Computed values

MACE-MPA-0 (machine-learned potential) gives MgNiSi (#62) a cell volume per atom of 14 Å³/atom.
r2SCAN meta-GGA predicts that SrLaCo (#63) has a cell volume per atom of 34 Å³/atom.